| Crystal | Space group | Method | Result |
|---|---|---|---|
| Rb6Au2H3Br | C2/m | r2SCAN+rVV10 | electrons per atom (filled shells, Rb 4p) 6.0; band centre from the valence band top (filled shells, Rb 4p) -11.54 eV; electrons per atom (filled shells, Au 5d) 9.9; band centre from the valence band top (filled shells, Au 5d) -2.73 eV; electrons per atom (filled shells, H 1s) 1.6; band centre from the valence band top (filled shells, H 1s) -1.43 eV |
| C4H12N2O10P2V2 | P2_1/c | r2SCAN+U+rVV10 | electrons per atom (filled shells, C 2p) 2.8; band centre from the valence band top (filled shells, C 2p) -6.54 eV; electrons per atom (filled shells, P 3p) 1.0; band centre from the valence band top (filled shells, P 3p) -6.71 eV; electrons per atom (filled shells, O 2p) 5.0; band centre from the valence band top (filled shells, O 2p) -4.25 eV |
| ZnNi2F6 | P4_2/mnm | r2SCAN+U | electrons per atom (filled shells, Zn 3d) 10; band centre from the valence band top (filled shells, Zn 3d) -3.20 eV; electrons per atom (filled shells, Ni 3d) 8.1; band centre from the valence band top (filled shells, Ni 3d) -1.66 eV; electrons per atom (filled shells, F 2p) 5.8; band centre from the valence band top (filled shells, F 2p) -3.26 eV |
| K4CeY3S8 | R-3m | r2SCAN+rVV10 | electrons per atom (filled shells, K 3p) 6.0; band centre from the valence band top (filled shells, K 3p) -14.65 eV; electrons per atom (filled shells, Ce 5d) 1.8; electrons per atom (filled shells, Ce 4f) 1.2; band centre from the valence band top (filled shells, Ce 4f) -0.31 eV; electrons per atom (filled shells, Y 4d) 1.7 |
| YbClF | P4/nmm | r2SCAN meta-GGA | electrons per atom (filled shells, F 2p) 5.6; band centre from the valence band top (filled shells, F 2p) -8.44 eV |
| ScAuGa2 | P4/mmm | r2SCAN meta-GGA | electrons per atom (filled shells, Ga 4p) 2.2; band centre from the Fermi level (filled shells, Ga 4p) -3.51 eV |
| terbium sesquiselenide (Tb2Se3) | Pnma | r2SCAN meta-GGA | electrons per atom (filled shells, Tb 5d) 1.9; electrons per atom (filled shells, Se 4p) 4.7; band centre from the valence band top (filled shells, Se 4p) -2.41 eV |
| InSbS3 | C2/m | r2SCAN+rVV10 | electrons per atom (filled shells, In 5s) 1.0; band centre from the valence band top (filled shells, In 5s) -6.75 eV; electrons per atom (filled shells, In 5p) 1.5; electrons per atom (filled shells, Sb 5s) 1.9; band centre from the valence band top (filled shells, Sb 5s) -8.17 eV; electrons per atom (filled shells, Sb 5p) 2.3 |
| YCu6In6 | Immm | r2SCAN meta-GGA | electrons per atom (filled shells, Y 4d) 2.4; band centre from the Fermi level (filled shells, Y 4d) -2.32 eV; electrons per atom (filled shells, Cu 3d) 9.7; band centre from the Fermi level (filled shells, Cu 3d) -3.30 eV; electrons per atom (filled shells, In 5s) 1.2; band centre from the Fermi level (filled shells, In 5s) -5.98 eV |
| Cr3Co5 | Cmmm | r2SCAN meta-GGA | electrons per atom (filled shells, Cr 3d) 5.1; band centre from the Fermi level (filled shells, Cr 3d) -2.33 eV; electrons per atom (filled shells, Co 3d) 7.8; band centre from the Fermi level (filled shells, Co 3d) -2.72 eV |
| Ir3Te4Se2 | C2/m | r2SCAN meta-GGA | electrons per atom (filled shells, Se 4p) 4.3; band centre from the Fermi level (filled shells, Se 4p) -3.92 eV |
| TlCuUTe4 | P21/m | r2SCAN+rVV10 | electrons per atom (filled shells, U 5f) 2.9; band centre from the Fermi level (filled shells, U 5f) -0.77 eV; electrons per atom (filled shells, Te 5s) 1.7; band centre from the Fermi level (filled shells, Te 5s) -10.91 eV; electrons per atom (filled shells, Te 5p) 4.3; band centre from the Fermi level (filled shells, Te 5p) -2.45 eV |
| LiEuBO3 | C2/m | r2SCAN meta-GGA | electrons per atom (filled shells, Eu 5d) 0.9; band centre from the Fermi level (filled shells, Eu 5d) -7.02 eV; electrons per atom (filled shells, Eu 4f) 7.0; band centre from the Fermi level (filled shells, Eu 4f) -0.34 eV; electrons per atom (filled shells, B 2p) 1.1; band centre from the Fermi level (filled shells, B 2p) -8.60 eV |
| PdGaAl | F-43m | r2SCAN meta-GGA | electrons per atom (filled shells, Al 3p) 1.9; band centre from the Fermi level (filled shells, Al 3p) -3.66 eV |
| Zr7Ta | Fm-3m | r2SCAN meta-GGA | electrons per atom (filled shells, Zr 4d) 3.1; band centre from the Fermi level (filled shells, Zr 4d) -1.50 eV; electrons per atom (filled shells, Ta 5d) 4.0; band centre from the Fermi level (filled shells, Ta 5d) -1.42 eV |
| Nb12IrAl3 | Pmmm | r2SCAN meta-GGA | electrons per atom (filled shells, Nb 4d) 4.3; band centre from the Fermi level (filled shells, Nb 4d) -1.99 eV; electrons per atom (filled shells, Ir 5d) 7.7; band centre from the Fermi level (filled shells, Ir 5d) -3.58 eV; electrons per atom (filled shells, Al 3p) 2.2; band centre from the Fermi level (filled shells, Al 3p) -2.53 eV |